Computed values

- hydroxylated (0001) slab of wurtzite ZnO (bridging OH: 5.6 nm⁻²), Sn atom (in C8H21N2Sn; bonded to 2 N and C, and to 2 O of the surface) of the adsorbed product of the step O-H* + Sn(tBu)(NMe2)3 → O-Sn(tBu)(NMe2)2* + HNMe2, surface coverage 0.92 nm⁻²: r2SCAN ΔSCF on r2SCAN+rVV10 geometries (remark: not checked against measurements; the slab has an unscreened polarization field; the product may have lower forms) core-level Sn 3d5/2 binding-energy shift (relative to Sn bonded to 3 N and C in gaseous Sn(tBu)(NMe2)3) -2.02 eV, initial-state part of the Sn 3d5/2 shift (relative to Sn bonded to 3 N and C in gaseous Sn(tBu)(NMe2)3) -0.99 eV, final-state (screening) part of the Sn 3d5/2 shift (relative to Sn bonded to 3 N and C in gaseous Sn(tBu)(NMe2)3) -1.03 eV
- α-cristobalite SiO2(101) with 4.9 single silanols per nm², Sn atom (in C6H18SbSi2Sn; bonded to Sb, and to O of the surface) of the adsorbed product of the step O-SnCl* + Sb(SiMe3)3 → O-Sn(Sb(SiMe3)2)* + SiMe3Cl (earlier: SnCl2 binds at O-H and loses Cl as HCl), coverage 0.61 per nm²: PBEsol ΔSCF on r2SCAN+rVV10 geometries (remark: not checked against measurements; the product may have lower forms; less sure, as electrons probably drifted into a level that the hole pulls down) ΔBE(Sn 3d5/2) vs. gas-phase SnCl2 (reference Sn bonded to 2 Cl) -2.55 eV
- Si(100)(2×1) with 0.5 ML OH and 0.5 ML H paired on each dimer, with OH confined to one side of the row, Sn atom (in Cl3Sn; bonded to 3 Cl, and to Si of the surface) of reacted SnCl4 (split into Cl3Sn (on Si) and Cl (on Si)), surface coverage 0.85 nm⁻²: PBEsol ΔSCF on r2SCAN+rVV10 geometries (remark: not checked against measurements; the surface is metastable, as it has a lower form; other products may be lower; less sure, as electrons probably drifted into a level that the hole pulls down) ΔBE(Sn 3d5/2) vs. gas-phase SnCl4 (reference Sn bonded to 4 Cl) -3.41 eV
- clean W(110), Sn atom (bonded to 4 N, and to 3 W of the surface) of intact adsorbed Sn(NMe2)4, surface coverage 0.88 nm⁻²: r2SCAN ΔSCF on r2SCAN+rVV10 geometries (remark: not checked against measurements; at best metastable, as a reacted form is lower) core-level Sn 3d5/2 binding-energy shift (relative to Sn bonded to 4 N in gaseous Sn(NMe2)4, after adding the adsorbate-free surface's work function) -1.07 eV, initial-state part of the Sn 3d5/2 shift (relative to Sn bonded to 4 N in gaseous Sn(NMe2)4, after adding the adsorbate-free surface's work function) 1.16 eV, final-state (screening) part of the Sn 3d5/2 shift (relative to Sn bonded to 4 N in gaseous Sn(NMe2)4, after adding the adsorbate-free surface's work function) -2.23 eV